Computed values

Crystal; System; Method; Remark; ΔE_elec of reaction [eV]; Reaction free energy ΔG(T = 200 °C, p_i = 1 bar for each gas) [eV]; Reaction free energy ΔG(T = 300 °C, p_i = 1 bar for each gas) [eV]; Reaction free energy ΔG(T = 400 °C, p_i = 1 bar for each gas) [eV]
reaction Cu(acac)2(g) + 2 [Al(N(CH3)2)3]2(g) + 4 H2(g) → CuAl2(s) + 2 Al(N(CH3)2)2(acac)(g) + 8 HN(CH3)2(g); acac: acetylacetonate; optB88-vdW//rev-vdW-DF2; this method missed its lab check, putting depositions too far uphill; 1.22; -1.56; -2.25; -2.91